Q: What does DFT-r2SCAN give for a (10-11) grain boundary in Ru with C in hole 3, in a 2-fold cell?
A: The ΔE_seg per defect is -0.37 eV, the grain boundary formation energy is 0.35 J/m2, the GB expansion eGB is 0.291 Å and the specific resistance AR is 0.481 fΩ m².

Q: What does DFT-r2SCAN give for the Σ5(310) Mo tilt boundary decorated with S at the open substitutional site?
A: The ΔE_seg per defect is -2.44 eV, the grain boundary formation energy is -0.65 J/m2 and the GB expansion eGB is 1.07 Å.

Task: estimate the DFT-HSE06 result for germanium diffusing via Si⁰–Si³⁺–O at the SiO₂/Si(001) interface strained by +3.2% (model A, entry 1: d(Si–Si) = 2.39 Å, ∠Si–O–Si = 118°).
Answer: reaction energy of the hop 1.74 eV

Task: estimate the r2SCAN (our DFT code, on VASP's structure) result for silicon contacted by amorphous Ti₀.₅₀Si₀.₅₀ (sample 5) with B in place of Si at site 1 of plane 3 (4 neighboring Si atoms).
Answer: segregation energy relative to the bulk -1.03 eV and change in electron Schottky barrier height 0.369 eV

Task: estimate the r2SCAN (VASP, four layers) result for O* on the Rh(111)-supported Al monolayer.
Answer: adsorption energy ΔE_O at θ = 1/4 ML -4.89 eV and work-function change Δφ at 1/4 monolayer 0.24 eV

Q: What does PET-MAD (a learned potential) give for the O–Hf–NH migration pathway of carbon around site 11 at the interface between Si(110) and SiO₂ with Hf in place of Si⁴⁺ and NH in place of O (model A, Si–O–Si angles of 131° and 134°)?
A: The reaction energy of the hop is -1.57 eV.

Task: estimate the HSE06 (VASP, unrelaxed, k points: 2) result for As for Si in the film (site 8, with 6 Ti and 2 Si as neighbours) at a contact of amorphous Ti0.62Si0.38 on Si, sample 1.
Answer: segregation energy relative to the bulk -0.76 eV and change in electron Schottky barrier height -0.095 eV

Task: estimate the BEEF-vdW (VASP, free layers: 2, k points: 12, layers: 4) result for O₂ on W(110) covered by a single atomic layer of Mo (no coadsorbates).
Answer: energy barrier for O₂ dissociation 0.00 eV, dissociative adsorption energy of O₂ -7.86 eV and work function of the surface before the arrival of O₂ 4.74 eV